Computed values

Task: estimate the r2SCAN+rVV10 result for cluster of 4 Al atoms on Al(111) (unreacted with the surface) (remark: this method missed its lab check).
Answer: energy of the heaped or upright form less the flat-lying form 0.51 eV

Q: What does r2SCAN+rVV10 give for one Pd atom on free-standing monolayer 1T-HfS2 with one S vacancy in the upper face (remark: this method missed its lab check)?
A: The −ΔE_ads at the most stable site, relative to the free atom is 5.38 eV, the energy at the penetration transition state, referenced to the free atom is -2.65 eV, the relative energy of the deepest site (zero: Pd atom in its bulk) is -0.94 eV, the E_f of the penetration transition state (μ_Pd = bulk Pd) is 1.79 eV, the energy of the most strongly bound site measured from the adatom state on the pristine sheet is -1.70 eV and the energy change from an adatom on the pristine sheet to the transition state for crossing the sheet is 1.02 eV.

Q: What does DFT (r2SCAN) give for a metal with a share of the trapped electrons at interstitial H (charge -1; with two electrons trapped on metals) in amorphous In-Zn mixed oxide with a molar In-to-Zn ratio of 1:2 (remark: such values missed their lab check, which had only other elements; a learned potential made the glass; most sites may ionize in a larger cell; some sites include a lasting rearrangement of the glass; most sites are probably less stable than at charge +1)?
A: The unsigned ¹¹⁵In QCC (C_Q), avg. of 9 In sites is 294 MHz, the ¹¹⁵In C_Q magnitude (min. of 9 In sites) is 209 MHz, the largest ¹¹⁵In NMR quadrupolar coupling magnitude C_Q among 9 sites where the atom in question is indium is 501 MHz and the site-to-site variation in the absolute ¹¹⁵In quadrupole coupling constant C_Q (1σ, 9 indium sites) is 100 MHz.

Task: estimate the harmonic transition-state theory on RPBE//rev-vdW-DF2 result for breaking of the H–O bond of surface-bound OH, giving H* and O*, on Rh(111) predosed to 9.9 O per nm² (1.01 nm² surface supercell) (remark: the layer rearranges into a higher form than its reference, and a lower one may exist; the search may have missed a lower arrangement of the layer; the products may have a lower form, or attract).
Answer: log10 kb (s⁻¹ per site, unit coverages) at 300 °C 8.5

Task: estimate the RPBE//r2SCAN+rVV10 result for (ethylcyclopentadienyl)(pyrrolyl)ruthenium adsorbed on bare C54-TiSi2(001) (1.57 nm² cell) (remark: not checked against measurements; the adsorbed molecule has a nearly broken bond; the slab has a lower form).
Answer: molecular adsorption energy (negative if bound) -2.06 eV

Q: What does RPBE on rescaled r2SCAN geometries give for Cl migration by the interstitial mechanism in TaN in P-62m (at rest Cl takes a site of N and pushes that atom out) (remark: not checked against measurements; the small cell strains the interstitial, raising its energy; the small cell strains the saddle, raising its energy; a lower path may have been missed)?
A: The migration energy for three-dimensional diffusion excluding zero-point energy is 3.71 eV and the Em for 3D diffusion (incl. r2SCAN ZPE) is 3.71 eV.

Task: estimate the DFT (r2SCAN) result for Cu in #225 ((111) equi-biaxial tensile straining with free Poisson relaxation perpendicular to the plane) (remark: past the first instability in r2SCAN).
Answer: average in-plane true stress at 12% biaxial strain 15.9 GPa, average in-plane true stress at 14% biaxial strain 15.9 GPa, average in-plane true stress at 16% biaxial strain 15.7 GPa and average in-plane true stress at 18% biaxial strain 14.9 GPa

Q: What does RPBE//rev-vdW-DF2 give for Ru(cyclo[CH2CHCHCHCHCH])(CO)3 adsorbed on Ru(10-11) (remark: the same calculation in rev-vdW-DF2 missed its lab check; some starts fell apart, so it may be short-lived)?
A: The formation energy w.r.t. Ru(s) + CH4(g) + H2O(g) + H2(g) is 11.58 eV.